DFT results

Sn₃Ge₂C (I-4m2, No. 119) (under uniaxial strain of +1% in the [001] direction) was studied in HSE, where its near-Fermi-level density of states (DOS, window half-width ≈ 0.2 eV) equals 0.055 states/eV per atom, its strain energy per atom equals 0.690 meV atom⁻¹ and its σ_uniaxial (tensile > 0) equals 0.874 GPa. Fe₂RuZn₃ (P4/mmm, No. 123) was studied in HSEsol (remark: doubtful: the cell isn't fully relaxed), where its near-Fermi-level density of states (DOS, window half-width ≈ 0.2 eV) equals 0.314 states/eV per atom, its spin polarization near the Fermi level equals -29.68 % and its largest single-site spin moment (m_max) equals 3.188 Bohr magnetons. TiCu5Sb (P4/mmm) was studied in r²SCAN, where its near-Fermi-level density of states (DOS, window half-width ≈ 0.2 eV) equals 0.677 states/eV per atom. Hf₂InN (P6₃/mmc, No. 194) was studied in mBEEF, where its near-Fermi-level density of states (DOS, window half-width ≈ 0.2 eV) equals 0.347 states/eV per atom. Within LDA+SOC, MnRh₂Ga (Fm-3m, No. 225) (under uniaxial strain of +1.5% in the [001] direction) is found to have a near-Fermi-level density of states (DOS, window half-width ≈ 0.2 eV) of 0.624 states/eV per atom, a largest single-site spin moment (m_max) of 3.293 Bohr magnetons and a largest orbital moment magnitude on any atom of 0.037 Bohr magnetons. Within TM, TaWB (Cmcm) is found to have a near-Fermi-level density of states (DOS, window half-width ≈ 0.2 eV) of 0.301 states/eV per atom. Within r2SCAN+SOC, MgY2ScC (P4/mmm) is found to have a near-Fermi-level density of states (DOS, window half-width ≈ 0.2 eV) of 0.971 states/eV per atom. Hf₄AuGaN₂ (P-6m2, No. 187) was studied in LDA, where its near-Fermi-level density of states (DOS, window half-width ≈ 0.2 eV) equals 0.380 states/eV per atom. Within r²SCAN, Rh₂Ni₂Mg₃In (Fmmm, No. 69) (+3% (100) biaxial strain, out-of-plane dimension fixed) is found to have a near-Fermi-level density of states (DOS, window half-width ≈ 0.2 eV) of 0.250 states/eV per atom, a strain energy per atom of 21.49 meV atom⁻¹ and a mean biaxial stress (tension positive) of 7.349 GPa. YRhPt (Imma, No. 74) was studied in r2SCAN-L, where its near-Fermi-level density of states (DOS, window half-width ≈ 0.2 eV) equals 0.812 states/eV per atom. La2HfN (Immm) was studied in rVV10, where its near-Fermi-level density of states (DOS, window half-width ≈ 0.2 eV) equals 0.910 states/eV per atom and its mean Fermi speed equals 2.943 10⁵ m/s. Pt₃IrSi₂ (P-4m2, No. 115) was studied in AM05, where its near-Fermi-level density of states (DOS, window half-width ≈ 0.2 eV) equals 0.149 states/eV per atom.